Task: estimate the r2SCAN+rVV10 result for GeS$_7$Sb$_4$ [No. 164].
Answer: calculated band gap 0.57 eV

Q: What does r2SCAN give for La$_2$RhRu$_3$Si$_4$ [No. 115]?
A: The EPC constant λ is 0.29, the share of the total EPC constant due to the three lowest-frequency phonon branches is 17 %, the superconducting transition temperature is 0.00 K, the T$_c$^aniso is 0.00 K, the electronic heat capacity coefficient renormalised by electron-phonon coupling is 13 mJ/(K² mol of formula units) and the N(E$_F$) for both spins is 0.42 per eV per atom.

Task: estimate the r2SCAN+rVV10 result for AlScTe$_3$ [No. 40] (remark: without LO-TO splitting).
Answer: highest phonon wavenumber at q = 0 (without LO–TO splitting) 347 cm^-1

Q: What does r2SCAN give for B$_3$H$_{12}$KSr [No. 33]?
A: The elastic stiffness constant C$_{11}$ is 27.7 GPa, the elastic stiffness constant C$_{12}$ is 7.0 GPa, the elastic stiffness constant C$_{13}$ is 9.2 GPa, the elastic stiffness constant C$_{22}$ is 22.5 GPa, the elastic stiffness constant C$_{23}$ is 10.0 GPa and the elastic stiffness constant C$_{33}$ is 29.0 GPa.

Q: What does r2SCAN give for O$_{12}$PtY$_6$ [No. 148] (calculated at 300 K)?
A: The lattice thermal conductivity along the a axis is 3.9 W/m-K, the κ$_L$ along b is 3.9 W/m-K and the phonon thermal conductivity parallel to c is 4.6 W/m-K.

Task: estimate the r2SCAN result for Al4SnS7 [Pmn21].
Answer: Al phonon band center 329 cm^-1, Sn phonon band center 85 cm^-1 and S phonon band center 251 cm^-1

Q: What does r2SCAN and r2SCAN+rVV10 give for BaSSrTe [No. 160]?
A: The ε$_∞$ is 5.01, the ε$_{ion}$ is 6.47, the index of refraction is 2.24, the birefringence is 0.012, the below-bandgap Fresnel reflectance is 0.146 and the electronic polarisability is 18.9 Å³ per formula unit.

Task: estimate the r2SCAN result for Ba$_2$BiO$_5$Sc [No. 36] (remark: has imaginary modes).
Answer: ε$_∞$ 4.68, index of refraction 2.16, birefringence 0.192, below-bandgap Fresnel reflectance 0.135, electronic polarisability 20.1 Å³ per formula unit and highest polar LO phonon frequency 628 cm^-1